Calculated properties

LDA run on LiBiZr2Se6 (Pmm2), at 2 GPa (remark: doubtful: the gap is so narrow that the bands may be inverted) finished: effective mass of electrons = 0.44 mₑ
rev-vdW-DF2 run on GaB3N3P (Pmm2), at 2 GPa finished: orientationally averaged effective hole mass (harmonic average) = 0.613 mₑ
CHGNet 0.3.0+D3(BJ) (machine-learned potential) run on trigonal selenium (P3_121, #152) (remark: without LO-TO splitting) finished: highest optical phonon frequency at Γ = 220 cm-1; vs observed: highest zone-centre phonon = 237 cm⁻¹ (trigonal, A1 Raman)
PET-OMAD-S (machine-learned potential) run on NaTl-type LiCd (Fd-3m, #227) finished: shear modulus (VRH average) = 17.38 GPa, Hill-averaged Young's modulus = 45.77 GPa, elastic constant C11 = 49.00 GPa, elastic constant C12 = 38.01 GPa, elastic constant C44 = 35.67 GPa, isotropic Poisson ratio (VRH) = 0.317